DFT results

marcasite-type NiSb₂, (100) face, 10.4 Å thick
functional: DFT-LDA
workfunction: 4.55 eV

C15 CaRh₂, neutral oxygen in an interstitial position (Oᵢ), supercell of 24 atoms, under calcium-rich conditions
functional: GGA-PBE
ΔEf: -1.26 eV

trigonal C₃HfN₃Nb₂Zr₃ in P31m, (10-10) face, 14.3 Å thick
functional: r²SCAN
remark: doubtful: it includes the strain energy of another functional's geometry
surface energy per unit area: 2.98 J m⁻²

Cl₄PbSr, (11-20) thin film, film thickness ~8 Å, {110}-oriented with respect to the parent cubic axes
functional: r²SCAN
ionization energy: 6.56 eV

MgCdZn2O4 in P3m1
functional: MACE-MPA-0 (machine-learned potential)
minimum optical phonon frequency ω_min at the Γ point (imaginary modes negative): 49.18 cm^-1

Y2ScAl2In3N8 in Cmm2
functional: r²SCAN
V/N: 12.1 Å³ per atom

HfZr2CN2 in P3m1, neutral Zr vacancy (next to 3 C and 3 N), 24-atom cell, from the pure elements
functional: GGA-PBEsol
ΔEf: 5.53 eV

cubic CaCs₂F₆Hg in Fm-3m
functional: SevenNet-l3i5 (machine-learned potential)
V/N: 19.9 Å³ per atom

γ-Y2Si2O7 in P21/c, (010) surface, 10.8 Å film
functional: HSE06@PBE
EA: 1.93 eV

monoclinic ordered In₀.₅Ga₀.₅Se in Cm, 2D slab, thickness of 2 layers
functional: PBE+D3(BJ)
remark: doubtful
EA: 4.42 eV

hexagonal CGeSi₂ in P6₃mc
functional: GGA-PBEsol
lattice parameter a: 3.412 Å
c-axis lattice parameter: 11.92 Å

rhombohedral AuInTe₂ in R3m
functional: GGA-PBEsol
lattice parameter a: 4.542 Å
c-axis lattice parameter: 21.90 Å

hexagonal MoN₂Ti in P-6m2, (11-20) face, 5.7 Å thick
functional: DFT-LDA
workfunction: 4.30 eV

monoclinic ordered Ge₀.₅Si₀.₅O₂ in P2₁, (001) face, 14.3 Å thick
functional: GGA-PBE
surface energy per unit area: 1.46 J m⁻²

BaSrCa8 in P4/m, (110) surface, 6.2 Å film
functional: r²SCAN
remark: doubtful: it includes the strain energy of another functional's geometry
surface energy per unit area: 0.57 J m⁻²

bcc Fe in Im-3m, (001) surface, 4.2 Å film
functional: MACE-MPA-0 (machine-learned potential)
surface energy per unit area: 2.52 J m⁻²
lab value: Fe (δ, Im-3m): mean surface energy 2.22 J/m² (high temperature, near melting point)

CaIn2Si2 in P4mm
functional: PW91
remark: doubtful: it includes the strain energy of another functional's geometry
E_form: 0.07 eV per atom

hexagonal AuCu in P-6m2, (11-20) face, 4.3 Å thick
functional: r²SCAN
surface energy per unit area: 1.18 J m⁻²

trigonal ClI₂Na₃ in P-3m1, neutral sodium monovacancy (V(Na)) (next to 3 Cl and 3 I), 24-atom cell, μi = μi(pure element)
functional: GGA-PBE
ΔEf: 3.36 eV

monoclinic ordered WS₁.₅Se₀.₅ in Cm
functional: PBE+D3(BJ)
average interlayer spacing: 6.161 Å

trigonal ordered Hf₀.₅Ti₀.₅SeTe in P3m1, neutral hafnium-on-titanium antisite (Hf(Ti)), 24-atom cell, μi = μi(pure element)
functional: PBE+D3(BJ)
ΔEf: -0.46 eV

SnGeO2 in P4/nmm, neutral Sn-on-Ge antisite, 32-atom cell, from the pure elements
functional: SevenNet-0 (machine-learned potential)
remark: doubtful: it includes the strain energy of another functional's geometry
ΔEf: -0.25 eV

Y3ScO6 in R3, Cd substituting for Y (site 3 of 3), 1 in 9
functional: GGA-PBE
M_tot per cell: 1 μB
largest on-site spin moment: 0.115 μB

Li2ReCl6, sheet
functional: GGA-PBE
largest on-site spin moment: 2.216 μB

orthorhombic As₃Ga₂In in Imm2, (010) face, 12.2 Å thick
functional: DFT-LDA
surface energy per unit area: 0.76 J m⁻²

rhombohedral Bi₂SSeTe in R3m
functional: PET-OMAD-S+D3(BJ) (machine-learned potential)
V/N: 27.3 Å³ per atom

geikielite (MgTiO3) in R-3
functional: r²SCAN
E_form: -3.29 eV per atom
lab value: formation enthalpy -1573.6 kJ/mol

zinc-blende InP
functional: PBE+D4
speed of sound (longitudinal, polycrystalline): 4.756 km s⁻¹
polycrystalline shear wave velocity: 2.569 km s⁻¹
elastic Debye temperature θD: 289.8 K
lab value: longitudinal speed of sound 5.13 km/s, transverse speed of sound 3.1 km/s, Debye temperature 420 K

tetragonal CuO₄Sr₂ in I4/mmm, substitutional nitrogen impurity at the oxygen site (N(O)) (next to 1 Cu), substituted fraction x = 1/20
functional: PW91
remark: doubtful: it includes the strain energy of another functional's geometry
energy of substitution: 4.52 eV

ferroelectric LiNbO₃ in R3c
functional: PET-MAD-S 1.6 (machine-learned potential)
elastic stiffness coefficient c44: 53.68 GPa
Voigt-Reuss-Hill Poisson ratio ν_VRH: 0.257
speed of sound (longitudinal, polycrystalline): 6.412 km s⁻¹
polycrystalline shear wave velocity: 3.667 km s⁻¹
elastic Debye temperature θD: 553.5 K
lab value: C44 60 GPa (trigonal, 298 K), Poisson's ratio 0.25, longitudinal speed of sound 6570 m/s, transverse speed of sound 3600 m/s (single crystal, quasi-shear wave, about 5 deg from Z axis in Y-Z plane), Debye temperature 571 K (single crystal, from elastic constants, niobium-rich crystal, from measured elastic constants)

rhombohedral In₃O₆Sc in R3, substitutional lead impurity at the indium site (Pb(In)) (site 3 of 3), substituted fraction x = 1/12
functional: DFT-LDA
energy of substitution: 2.33 eV

BaSr3F8 in Pm-3m
functional: GGA-PBEsol
speed of sound (longitudinal, polycrystalline): 4.979 km s⁻¹
polycrystalline shear wave velocity: 2.643 km s⁻¹
elastic Debye temperature θD: 343.5 K